Computed values

compound & system & functional & remark & result \\
\hline
bare Pt(111) & MoCl5 adsorbed on a full inhibitor layer of bis(dimethylamino)dimethylsilane (bound by SiMe2(NMe2)2 → SiC6H17N2* + ½ H2; 1.2 per nm²), 1.67 nm² cell & transition-state theory on rev-vdW-DF2//r2SCAN+rVV10 & not checked against measurements; its electronic state is in doubt; with estimated vibrations & activation energy for molecular desorption from the Arrhenius equation at 400 °C 2.95 eV; log10 k$_{des}$ (k$_{des}$ in s⁻¹) for desorption of the intact molecule at 250 °C -10.3; log10 k$_{des}$ (k$_{des}$ in s⁻¹) for desorption of the intact molecule at 400 °C -4.0; log10 k$_{des}$ (k$_{des}$ in s⁻¹) for desorption of the intact molecule at 550 °C 0.1 \\
bare W(110) & MoCl5 adsorbed on a full inhibitor layer of iodoethane (bound by EtI → C2H4* + I* + ½ H2; 2.7 per nm²), less one molecule per cell,, 1.48 nm² cell & transition-state theory on r2SCAN+rVV10 & not checked against measurements; the inhibitors move aside, over an unknown barrier; the reference layer relaxed to a lower form; with estimated vibrations & activation energy for molecular desorption from the Arrhenius equation at 400 °C 5.78 eV; log10 of the pre-exponential for desorption of the adsorbed molecule without reaction, in s⁻¹, at 400 °C 18.7; log10 k$_{des}$ (k$_{des}$ in s⁻¹) for desorption of the intact molecule at 250 °C -37.0; log10 k$_{des}$ (k$_{des}$ in s⁻¹) for desorption of the intact molecule at 400 °C -24.6; log10 k$_{des}$ (k$_{des}$ in s⁻¹) for desorption of the intact molecule at 550 °C -16.7 \\
a-HfO$_2$ (6.7 OH/nm²) & HfCl4 adsorbed, simulation cell cross-section 1.19 nm² & transition-state theory on ωB97M-V//r2SCAN+rVV10 & not checked against measurements; one patch of a glass that a learned potential made & activation energy for molecular desorption from the Arrhenius equation at 250 °C 2.89 eV; log10 k$_{des}$ (k$_{des}$ in s⁻¹) for desorption of the intact molecule at 150 °C -16.9; log10 k$_{des}$ (k$_{des}$ in s⁻¹) for desorption of the intact molecule at 250 °C -10.3; log10 k$_{des}$ (k$_{des}$ in s⁻¹) for desorption of the intact molecule at 350 °C -5.9; log10 k$_{des}$ (k$_{des}$ in s⁻¹) for desorption of the intact molecule at 450 °C -2.7 \\
amorphous Si3N4 with 4.3 NH2 and 4.3 NH per nm² & butanethiol adsorbed, 1.16 nm² cell & transition-state theory on HSE06-D3(BJ)//r2SCAN+rVV10 & not checked against measurements; one patch of a glass that a learned potential made; the slab has a lower form & activation energy for molecular desorption from the Arrhenius equation at 250 °C 0.78 eV; log10 k$_{des}$ (k$_{des}$ in s⁻¹) for desorption of the intact molecule at 150 °C 8.0; log10 k$_{des}$ (k$_{des}$ in s⁻¹) for desorption of the intact molecule at 250 °C 9.8; log10 k$_{des}$ (k$_{des}$ in s⁻¹) for desorption of the intact molecule at 350 °C 11.0; log10 k$_{des}$ (k$_{des}$ in s⁻¹) for desorption of the intact molecule at 450 °C 11.9 \\
a-Al$_2$O$_3$ (7.2 OH/nm²) & MoCl5 adsorbed on a full inhibitor layer of butyltrihydroxysilane (bound by Si(nBu)(OH)3 + OH* → SiC4H11O3* + H2O; 3.6 per nm²), less one molecule per cell,, simulation cell cross-section 1.11 nm² & transition-state theory on HSE06-D3(BJ)//r2SCAN+rVV10 & not checked against measurements; one patch of a glass that a learned potential made; the reference layer relaxed to a lower form; the slab has a lower form; with estimated vibrations & activation energy for molecular desorption from the Arrhenius equation at 400 °C 1.39 eV; log10 k$_{des}$ (k$_{des}$ in s⁻¹) for desorption of the intact molecule at 250 °C 3.6; log10 k$_{des}$ (k$_{des}$ in s⁻¹) for desorption of the intact molecule at 400 °C 6.6; log10 k$_{des}$ (k$_{des}$ in s⁻¹) for desorption of the intact molecule at 550 °C 8.5 \\
bare Co(0001) surface & bis(ethylcyclopentadienyl)ruthenium adsorbed on a full inhibitor layer of aniline (bound by aniline → C6H6N* + ½ H2; 2.0 per nm²), simulation cell cross-section 1.47 nm² & transition-state theory on optB88-vdW//r2SCAN+rVV10 & not checked against measurements; the inhibitors move aside, over an unknown barrier; with estimated vibrations & activation energy for molecular desorption from the Arrhenius equation at 250 °C 1.18 eV; log10 k$_{des}$ (k$_{des}$ in s⁻¹) for desorption of the intact molecule at 150 °C 4.2; log10 k$_{des}$ (k$_{des}$ in s⁻¹) for desorption of the intact molecule at 250 °C 6.9; log10 k$_{des}$ (k$_{des}$ in s⁻¹) for desorption of the intact molecule at 350 °C 8.7 \\
bare Ru(0001) surface & RuO4 adsorbed on a full inhibitor layer of ethanethiol (bound by EtSH → C2H5S* + ½ H2; 6.3 per nm²), simulation cell cross-section 1.57 nm² & transition-state theory on optB88-vdW//r2SCAN+rVV10 & not checked against measurements; each molecule is taken to wait as the bound ion; it binds more strongly between the inhibitors; the adsorbed precursor is ionized, so this holds only at about one per cell; with estimated vibrations & activation energy for molecular desorption from the Arrhenius equation at 250 °C 1.04 eV; log10 k$_{des}$ (k$_{des}$ in s⁻¹) for desorption of the intact molecule at 150 °C 2.9; log10 k$_{des}$ (k$_{des}$ in s⁻¹) for desorption of the intact molecule at 250 °C 5.3; log10 k$_{des}$ (k$_{des}$ in s⁻¹) for desorption of the intact molecule at 350 °C 6.9 \\
bare Mo(110) surface & Mo(CO)6 adsorbed on a full inhibitor layer of C6H6 (bound by C6H6 → C6H5* + ½ H2; 2.6 per nm²), simulation cell cross-section 1.54 nm² & transition-state theory on optB88-vdW//r2SCAN+rVV10 & not checked against measurements; it binds more strongly between the inhibitors; with estimated vibrations & activation energy for molecular desorption from the Arrhenius equation at 250 °C 0.51 eV; log10 k$_{des}$ (k$_{des}$ in s⁻¹) for desorption of the intact molecule at 150 °C 10.3; log10 k$_{des}$ (k$_{des}$ in s⁻¹) for desorption of the intact molecule at 250 °C 11.5; log10 k$_{des}$ (k$_{des}$ in s⁻¹) for desorption of the intact molecule at 350 °C 12.3 \\